DFT results

| Crystal | System | Method | Remark | Maximum depth d_max of H below the topmost host atom (negative above it) [Å] | Closest-approach distance r_min of the projectile to any magnesium atom [Å] | Closest-approach distance r_min of the projectile to any oxygen atom [Å] |
|---|---|---|---|---|---|---|
| bare (100)-oriented MgO surface | one impact of a neutral 5 eV H atom, incident along the normal, on a line that passes 1.09 Å from O at the top and 1.11 Å from Mg at the top, slab at 0 K | r2SCAN molecular dynamics | one trajectory, not a mean | 1.67 | 1.34 | 0.78 |